1. B4 zinc oxide, O-site S paired with a vacancy on the O sublattice (S$_\text{O}$–V$_\text{O}$), charge +1, spin 1/2, about Cs symmetry, nucleus: Zn with 3 O at 1.93 to 1.94 Å, 3.07 Å from the atom with the most spin, mean of 2 alike: DD-PBE0 on HSE06 geometries (remark: this charge is never the stable one; the isotropic part lacks core polarization) a$_{iso}$(⁶⁷Zn) 78.1 MHz, axial hyperfine parameter b(⁶⁷Zn) (where A∥ = a + 2b) 6.48 MHz